Q: What does RPBE//rev-vdW-DF2 give for the dissociation AlH2(Me-amd)* → AlH2* + Me-amd* on the Ru(0001) surface (Me-amd: N,N'-dimethylacetamidinate)?
A: The activation barrier from the adsorbed reactant is 1.36 eV and the energy of the transition state relative to the gas-phase reactant is -1.26 eV.

Q: What does r2SCAN + Boltzmann transport with a constant mean free path give for B20 CoSi (space group #198) (r2SCAN-relaxed structure) (remark: this method missed its lab check; may not be converged; the bands' parts of the mean Hall coefficient nearly cancel, so unequal scattering could change even its sign)?
A: The ordinary weak-field Hall coefficient at 295 K (negative if electron-like) is -17.3 ×10⁻¹⁰ m³/C.